Computed values

With HSE06, we obtain for Ag<sub>2</sub>NiCoF<sub>7</sub> (No. 74) a calculated E<sub>g</sub> (direct) of 1.94 eV.
With r2SCAN, we obtain for NiP3 (Im-3) an a* of -7.
With r2SCAN with HSE06 band edges, we obtain for N on B's site in Sr2BN2F (Pnma) (in the growth that favours it most) (remark: further charges may be stable) a defect formation energy at the valence band maximum (q = +2) of -1.10 eV, a defect formation energy at the valence band maximum (q = +1) of 0.21 eV and a defect formation energy at the valence band maximum (q = 0) of 1.50 eV.
Calculations on holes in In4Te3 (Pnnm) with HSE06+SOC yield a thermopower S with 1e+18 carriers/cm³ at 900 K of 5 μV K⁻¹.
With r2SCAN+SOC, we obtain for SrCuSb (No. 194) (remark: The undoped crystal's own electrons and holes change the coefficient by 10 μV/K or more up to 10¹⁹ per cm³ at 300 K, up to 10¹⁹ at 600 K and up to 10²⁰ at 900 K, and the second set's often at heavier doping and lower temperature too. Those values hang on the overlap, and on giving electrons and holes the same relaxation time. r2SCAN can close a real gap. HSE06 gives these bands a gap of 0.23 eV) a S<sub>undoped</sub>(300 K) of 0 μV K⁻¹ and a S<sub>undoped</sub>(600 K) of 8 μV K⁻¹.
With r2SCAN+rVV10 shifted to the HSE06 gap, we obtain for LiAu<sub>2</sub>Br<sub>5</sub> (No. 1) a n(589 nm) of 2.15.
With r2SCAN, we obtain for Sc<sub>2</sub>VAl<sub>3</sub> (No. 166) an average vanadium spin moment with its induced spin polarisation included of 3.34 Bohr magnetons.
With r2SCAN+SOC, we obtain for Hf<sub>2</sub>Co<sub>2</sub>Pt (No. 127) a m<sub>L</sub>(Hf) with spins along the c direction of -0.011 Bohr magnetons.
Calculations on K<sub>4</sub>Pu<sub>3</sub>TiS<sub>8</sub> (No. 166) with r2SCAN+rVV10 yield a site-projected magnetic moment of Pu of 4.72 Bohr magnetons and a site-projected magnetic moment of Ti of 0.89 Bohr magnetons.
With r2SCAN, we obtain for Sc<sub>2</sub>Mg<sub>2</sub>C (No. 166) a plasma frequency ω<sub>p</sub> of 2.59 eV, an rms band velocity at the Fermi level of 3.98 ×10⁵ m/s, an interconnect figure of merit ρλ of 32.0 ×10⁻¹⁶ Ω m², a ħω_p,min of 1.14 eV, a largest principal plasma frequency of 3.07 eV and a product of resistivity and electron mean free path along the most favourable axis of 23.5 ×10⁻¹⁶ Ω m².
Calculations on Y<sub>4</sub>PtInGe<sub>4</sub> (No. 12) with r2SCAN yield an electric field gradient (EFG) V<sub>zz</sub> at platinum nuclei of 13.4 ×10²¹ V/m² and an asymmetry parameter of the electric field gradient at Pt of 0.48.
With r2SCAN+rVV10, we obtain for tetragonal TaO<sub>2</sub>(100)/tetragonal Cu<sub>2</sub>CdGeSe<sub>4</sub>(103) an interface dipole barrier of -0.18 eV.